Calculated properties

## AlIn2N4Y [Ama2, No. 40]
PET-OMat-S+D3(BJ) (machine-learned potential) results
K0: 134 GPa

## O6TiY3 [P-62m, No. 189], +2% biaxial strain parallel to (0001)
WC results
net magnetization: 0.07 μB per atom

## CdO2Zn [P-4m2, No. 115], +0.5% biaxial strain parallel to (100)
DFT-r2SCAN results
mean atomic volume: 13.9 Å³ per atom

## tetrataenite (FeNi)
DFT (LDA) results
net magnetization: 1.55 μB per atom
expt.: Fe0.5Ni0.5 (alloy, Fm-3m): saturation moment per atom 1.56 μB (single crystal, 300 K, disordered, volume magnetization)

## GeS5Sb2Sn [R3m, No. 160]
DFT (LDA) results
mean atomic volume: 22.4 Å³ per atom

## F12MnSb2, two-dimensional (2D) nanosheet, +1.5% in-plane uniaxial strain perpendicular to the shortest lattice vector, other dimensions fixed
DFT-r2SCAN results
net magnetization: 0.33 μB per atom

## AlGa3N4 [Pm, No. 6], (001) in-plane biaxial strain of +2%, no out-of-plane cell relaxation
DFT-PBEsol results
mean nearest-neighbour (NN) spacing: 1.941 angstrom
d_min(Ga–first shell): 1.954 angstrom
maximum first-shell Ga–neighbour separation r_max: 1.995 angstrom

## Cu2GaInO4 [P-3m1, No. 164], -1.2% biaxial strain parallel to (0001)
PBE+D4 results
mean atomic volume: 12.3 Å³ per atom

## hafnium nitride [P-6m2, No. 187]
DFT-r2SCAN results
remark: doubtful: it includes the strain energy of another functional's geometry
relative energy E_rel (reference: P63/mmc structure): 389.1 meV atom⁻¹

## LaIr3 [R-3m], at 16 GPa
PET-OMat-S (machine-learned potential) results
mean atomic volume: 17.5 Å³ per atom

## B3 aluminum phosphide
SevenNet-l3i5 (machine-learned potential) results
mean atomic volume: 20.8 Å³ per atom

## rutile TiO2 [P42/mnm], +0.5% biaxial strain in the (001) plane
PBE0 results
computed minimum direct band gap: 4.082 eV
expt.: unstrained TiO2 (rutile, P42/mnm): smallest direct gap 3.2 eV

## B3Ru3Ta2V [Pmma, No. 51]
DFT-PBE results
mean atomic volume: 11.8 Å³ per atom

## CsLiS [P63/mmc, No. 194]
PET-OMAD-S+D3(BJ) (machine-learned potential) results
elastic tensor component C44: 18.49 GPa
ν (Hill average): 0.225
vL (polycrystal): 3.717 km s⁻¹
isotropic aggregate VS: 2.214 km s⁻¹
Debye temperature from elastic wave velocities: 249.5 K

## AsBiSTe2 [R3m, No. 160]
DFT (LDA) results
K0: 41 GPa

## SiSnTe [P4/nmm, No. 129], +2.4% biaxial strain parallel to (001)
r2SCAN+rVV10 results
electronic density of states near the Fermi level (within about 0.2 eV): 0.382 states/eV per atom
average of the two in-plane principal stresses (tension taken as positive): 2.936 GPa